According to r²SCAN+rVV10, a neutral Mo vacancy in WMoS2Te2 [P-6m2] (24-atom cell, from the pure elements) (remark: doubtful: it includes the strain energy of another functional's geometry) has an E_form of 2.8 eV.
According to DFT (PBE), a neutral P vacancy in K4HgP2 [R-3m] (28-atom cell, from the pure elements) has an E_form of 2.0 eV.
According to PET-OMAD-S (machine-learned potential), a neutral N self-interstitial in WRuN2 [P3m1] (32-atom cell, chemical potentials of the pure elements) has an E_form of 5.1 eV.
According to PBE+D3(BJ), a neutral Sb-on-S antisite in Sb2SSeTe [R3m] (35-atom cell, chemical potentials of the pure elements) has an E_form of 0.9 eV.
At the vdW-DF-C09 level, a neutral Hf-on-Zr antisite in HfZr2CN2 [P-3m1] (24-atom cell, chemical potentials of the pure elements) (remark: doubtful: it includes the strain energy of another functional's geometry) shows an E_form of 0.0 eV.
At the PET-OMAD-S (machine-learned potential) level, a neutral C-on-N antisite in Ti3CN2 [P-3m1] (24-atom cell, chemical potentials of the pure elements) shows an E_form of 1.9 eV.
At the DFT (PBEsol) level, the neutral Cu vacancy in NbRuCuAl [Pmmm] (32-atom cell, chemical potentials of the pure elements) shows an E_form of 0.9 eV.
According to DFT (r2SCAN), the neutral Ga vacancy in MgGaAlO4 [Imma] (28-atom cell, chemical potentials of the pure elements) (remark: doubtful: it includes the strain energy of another functional's geometry) has an E_form of 9.6 eV.
At the TPSS level, a neutral Ge-on-Si antisite (4-fold site) in Ge3Si3N8 [R-3m] (28-atom cell, from the pure elements) (remark: doubtful: it includes the strain energy of another functional's geometry) shows an E_form of 2.1 eV.
According to MACE-MPA-0 (machine-learned potential), the neutral C vacancy (next to 6 Nb) in HfNb3C4 [R-3m] (32-atom cell, chemical potentials of the pure elements) has an E_form of 0.2 eV.
At the MACE-MPA-0 (machine-learned potential) level, a neutral Mo-on-Se antisite (site 2 of 2) in Mo2S2TeSe [P3m1] (36-atom cell, chemical potentials of the pure elements) (remark: doubtful: it includes the strain energy of another functional's geometry) shows an E_form of 3.8 eV.
According to DFT (PBE), the neutral S vacancy (site 4 of 4) in CdCu3S4 [P3m1] (32-atom cell, chemical potentials of the pure elements) (remark: doubtful: it includes the strain energy of another functional's geometry) has an E_form of 0.7 eV.
At the SevenNet-0 (machine-learned potential) level, a neutral Sc-on-Sn antisite (next to 6 Ag and 3 Sc) in ScAgSn [P31m] (27-atom cell, from the pure elements) shows an E_form of 1.2 eV.
According to SevenNet-0 (machine-learned potential), a neutral In-on-Sc antisite in ScIn3N4 [P4/mmm] (in-plane strain: -3% biaxial, plane: (001), cell size: 32 atoms, μ_i = μ_i(pure element)) has an E_form of 4.6 eV.
According to MACE-MPA-0+D3(BJ) (machine-learned potential), a neutral Li-on-S antisite in Li2Sb2Se3S [P1] (32-atom cell, from the pure elements) has an E_form of 0.9 eV.
According to DFT-LDA, a neutral H interstitial in FeB-type TiSi [Pnma] (32-atom cell, Si-rich) (remark: doubtful: it includes the strain energy of another functional's geometry) has an E_form of -0.2 eV.
At the DFT-LDA level, a neutral In self-interstitial in InGa6AlN8 [Pm] (32-atom cell, chemical potentials of the pure elements) (remark: doubtful: it includes the strain energy of another functional's geometry) shows an E_form of 8.9 eV.
According to DFT (PBE), the neutral Zn vacancy in Mg3ZnO4 [P-42m] (in-plane strain: -1% biaxial, plane: (001), cell size: 32 atoms, μ_i = μ_i(pure element)) has an E_form of 6.0 eV.
According to PET-MAD-S 1.6+D3(BJ) (machine-learned potential), the neutral Se vacancy in NaCuSe [P4/nmm] (24-atom cell, chemical potentials of the pure elements) has an E_form of 3.3 eV.
At the DFT (PBEsol) level, neutral interstitial H in Y2ScAlO6 [P-6m2] (30-atom cell, chemical potentials of the pure elements) shows an E_form of 2.1 eV.
According to LAK, the neutral Ca vacancy (6-fold site) in Ca4PSbO [I4mm] (35-atom cell, chemical potentials of the pure elements) (remark: doubtful: it includes the strain energy of another functional's geometry) has an E_form of 4.1 eV.
According to MACE-MPA-0 (machine-learned potential), the neutral Tl vacancy in YbTlSSe [R3m] (28-atom cell, chemical potentials of the pure elements) (remark: doubtful: it relaxed to a cell whose proportions differ from the given one's by over 8%) has an E_form of 1.3 eV.
At the PBE+D3(BJ) level, a neutral Si vacancy in Ge2SiN4 [I-42d] (28-atom cell, from the pure elements) (remark: doubtful: it includes the strain energy of another functional's geometry) shows an E_form of 10.5 eV.
According to DFT-LDA, the neutral Al vacancy (site 2 of 3) in GaAl6BP8 [P-42m] (32-atom cell, chemical potentials of the pure elements) (remark: doubtful: it includes the strain energy of another functional's geometry) has an E_form of 5.0 eV.
At the DFT (PBEsol) level, a neutral Hf-on-Zr antisite in HfZrCN [P3m1] (36-atom cell, from the pure elements) shows an E_form of -0.1 eV.
At the SevenNet-0+D3(BJ) (machine-learned potential) level, a neutral Ge-on-Si antisite (site 1 of 2) in SnSi7Ge8 [I-4m2] (32-atom cell, chemical potentials of the pure elements) shows an E_form of 0.0 eV.
According to PET-OMat-S (machine-learned potential), a neutral Ta-on-Co antisite in Ta4Co2N [Fd-3m] (28-atom cell, from the pure elements) has an E_form of 1.1 eV.
At the DFT (r2SCAN) level, a neutral Al-on-In antisite (next to 1 Bi and 3 P) in In2Al2P3Bi [Pm] (32-atom cell, from the pure elements) shows an E_form of -0.5 eV.
At the r²SCAN+rVV10 level, the neutral Se vacancy in germanium diselenide [P-3m1] (27-atom supercell, Se-rich conditions) (remark: doubtful: it includes the strain energy of another functional's geometry) shows an E_form of 0.6 eV.
At the SevenNet-0 (machine-learned potential) level, a neutral Zr-on-Fe antisite (9-fold site) in Zr3Fe4Sb2 [P31m] (27-atom cell, chemical potentials of the pure elements) shows an E_form of 0.9 eV.
According to MACE-MPA-0 (machine-learned potential), the neutral P vacancy in Ta2AsP [P-6m2] (36-atom cell, chemical potentials of the pure elements) has an E_form of 3.7 eV.
According to SevenNet-l3i5 (machine-learned potential), a neutral C vacancy in LaCo2C2 [I4/mmm] (25-atom cell, from the pure elements) has an E_form of 0.4 eV.